First-principles data

| Crystal | Symmetry | Case | Functional | Remark | Result |
|---|---|---|---|---|---|
| YPd2Au8 | C2/m | - | WC | - | density of states within about 0.4 eV of the Fermi level 0.391 states/eV per atom |
| TaN | I41md | (110) surface, 13.3 Å film | r2SCAN | - | calculated smallest direct gap 0.747 eV |
| Pt3Cu5 | No. 166 | cobalt on the platinum site (Co_Pt), site fraction 1/12 | r2SCAN | doubtful | net spin moment of the cell 2.056 μB |
| Ba3FeNb2O9 | No. 164 | - | SevenNet-l3i5 (machine-learned potential) | - | bulk modulus 127 GPa |
| Sc5Hf3N8 | No. 166 | arsenic on the nitrogen site (As_N) (next to 3 Hf and 3 Sc), site fraction 1/16 | r2SCAN-L | - | density of states within about 0.4 eV of the Fermi level 0.220 states/eV per atom |
| Sr2Pd4CuGe3 | No. 21 | iron on the palladium site (Fe_Pd) (site 2 of 3), site fraction 1/12 | PET-OMat-S (machine-learned potential) | - | substitution energy 1.11 eV |
| Y3Sc4AlN8 | P2 | neutral N vacancy (next to 1 Al, 4 Sc and 1 Y), 32-atom cell, from the pure elements | WC | doubtful: it includes the strain energy of another functional's geometry | formation energy 3.63 eV |
| Ag2Cu2In(11-20) | No. 166 | 10.1 Å thick film | PET-OMat-S (machine-learned potential) | - | surface energy 0.48 J/m² |